intermediate in the oxidative addition reaction CuI + H2 → CuH2I in the gas phase, singlet state, old and new bonds both present by ωB97X-D3(BJ) => length of the hydrogen–hydrogen bond that breaks during the reaction 0.80 Å, Mayer BO for the H-H bond that undergoes cleavage 0.64, Cu–H distance (bond formed in the reaction) 1.69 Å, Mayer bond order of the new Cu–H bond made by the reaction 0.32
an O vacancy in amorphous In-Ga-Zn oxide (In:Ga:Zn = 5:1:6), Fermi level at the conduction band minimum, against ½O2 by DFT (r2SCAN) (remark: a learned potential made the glass; not checked against measurements) => spread (σ) between samples of the lowest formation energy plus long-range migration barrier, charge +2 0.27 eV
NH2 on clean NiAl(110), adsorbed as the whole molecule, 1.08 per square nanometre by rev-vdW-DF2 (remark: the same calculation in r2SCAN+rVV10 missed its lab check) => adsorption energy (negative if bound) -3.03 eV
reduced-density amorphous InGaZnO4 (ρ = 5.53 g cm⁻³), O atom (bonded to 1 In and 2 Ga; 3.63 Å from the defect) at an O vacancy holding two H (charge +2; as one H on metal and a hydroxyl; the missing O was bonded to 2 In and 2 Zn; nearest metals In at 1.9 Å, In at 2.1 Å, Zn at 2.4 Å, Zn at 3.1 Å and Ga at 3.6 Å) by HSE06 on r²SCAN geometries (remark: such values missed their lab check; a learned potential made the glass) => C_Q (e²qQ/h) of ¹⁷O 5.97 MHz
the aqueous oxidation of the Si-Si bond of Si(OSiH3)3-SiH3 (a cluster model of silicon under its native oxide) by peracetic acid, 3 further explicit waters, etchant at 1 mol/L, multistep oxidation by r²SCAN-D4/SMD//B3LYP-D4 (remark: this method missed its lab check; in ωB97M-V/SMD it lies below a neighboring minimum, so is no barrier from that side) => ΔG‡(TS1) vs. separated reactants (Si–O formation + H transfer, 25 °C) 65.4 kJ mol⁻¹
wurtzite GaN (P63mc), Os on Ga's site, net spin 2 μB at charge +3 and 1 μB at charge +2 by DFT (r2SCAN) (remark: such values missed their lab check) => emission FWHM at 0 K for electron capture in charge state +3 0.35 eV
amorphous GaZnO_x (Ga/Zn = 1/1), O atom (bonded to 4 Zn; 3.13 Å from the defect) at an O vacancy (charge +2; the missing O was bonded to 2 Ga and 2 Zn; nearest metals Ga at 2.5 Å, Zn at 2.6 Å, Zn at 3.0 Å, Ga at 3.1 Å and Zn at 3.1 Å) by DFT (r2SCAN) (remark: not checked against measurements; a learned potential made the glass; without the cell's charged background, about 0.2 eV higher per unit of positive charge; with the core hole its sign may differ) => ΔE_B(O 1s, initial state) with respect to the pristine-film O average 0.38 eV, initial-state oxygen 1s core-electron binding energy minus that of the same atom without the defect 0.27 eV
RhSi (P213), unsupported Ø 0.44 nm nanowire with [110] axial orientation, made, 8 atoms/cell, cell formula Rh4Si4 by DFT (r2SCAN) (remark: this method missed its lab check on elements' work functions; partly reconstructed from the ideal cut) => WF 4.21 eV
In-Ga-Zn oxide (amorphous, 2:2:1 metal atomic ratio), Ga atom (bonded to 4 O; 3.97 Å from the defect) at interstitial H (charge -1; as H on metal; nearest metals Ga at 1.6 Å, In at 2.5 Å, Zn at 3.3 Å, Zn at 3.3 Å and In at 3.3 Å) by DFT (r2SCAN) (remark: such values missed their lab check; a learned potential made the glass; usually not the lowest form at this charge) => ⁷¹Ga quadrupolar coupling constant C_Q -16.9 MHz, quadrupole asymmetry parameter η 0.42
polar orthorhombic (Pca21) Hf0.5Zr0.5O2 with Mg on 3.12% of the cation sites and compensating vacancies on 1.56% of the O sites, (111) film at +2% biaxial strain, one quasi-random Zr16Hf15MgO63 cell by r²SCAN+rVV10 => volume/cation 34.28 Å^3, mean displacement of the anions along the polar axis from the cubic fluorite positions 0.250 Å, σ_∥ (mean in-plane stress, tensile positive) 6.7 GPa
bare Al(110), recoil ejection of Al from the surface, kick along the outward normal to the Al atom, which has 7 Al-Al bonds to the surface and is outermost, 0.90 nm² cell at 0 K by DFT (r2SCAN) (remark: this method missed its lab check on differences between elements' cohesive energies) => rigid dissociation energy for loss of neutral Al (no atoms relaxed) 3.84 eV
Ir3Nb (Pm-3m), at the r2SCAN equilibrium geometry by LAK => Sharvin conductance per unit area through the (001) plane 0.573 ×10¹⁵ S/m², Sharvin conductance per unit area through the (110) plane 0.541 ×10¹⁵ S/m², Sharvin conductance per unit area through the (111) plane 0.554 ×10¹⁵ S/m²
BaIr2Si2 (P21/c), r2SCAN structure, axes b < c < a by r²SCAN+SOC + Boltzmann transport with a constant mean free path (remark: the same calculation in r2SCAN missed its lab check; so anisotropic that a polycrystal's value can lie far from the mean) => ordinary Hall coefficient R_0 in the weak-field limit at 295 K, averaged over directions (negative for electron-like carriers) 4.14 ×10⁻¹⁰ m³/C
one Mo atom on free-standing monolayer 1H-TaS2 with O in place of one S of the upper face by rev-vdW-DF2 (remark: the same calculation in r2SCAN+rVV10 missed its lab check) => binding energy at the most stable site, relative to the free atom (positive = bound) 5.82 eV, saddle-point energy for permeation relative to the free atom -2.96 eV, energy change on moving one Mo atom from the bulk to its most stable site 0.94 eV, energy of the penetration transition state referenced to bulk Mo 3.80 eV, energy at the global minimum site vs. adatom on the pristine sheet -0.80 eV, ΔE_TS for passing through the sheet (ref. adatom on pristine sheet) 2.05 eV
deprotonation of C6H19N4⁺ to C6H18N4 and H⁺ in aqueous solution, ligand, in any protonation state: triethylenetetramine by r²SCAN-D4/SMD//B3LYP-D4 with no outer waters and a literature proton hydration energy (remark: the same calculation in ωB97M-V/SMD missed its lab check; the method's mean absolute error on like measurements is 3.4 log units) => acid dissociation constant (pKa) at 25 °C 11.6
a single W adatom on W(110) with Ru in a quarter of its top layer by transition-state theory on r²SCAN+rVV10 (remark: not checked against measurements; the added element's arrangement is assumed) => jump rate per path along the easiest diffusion direction at 25 °C 2.5e-10 s⁻¹, jump rate per path along the easiest diffusion direction at 100 °C 6.5e-06 s⁻¹, jump rate per path along the easiest diffusion direction at 250 °C 0.69 s⁻¹, jump rate per path along the easiest diffusion direction at 400 °C 420 s⁻¹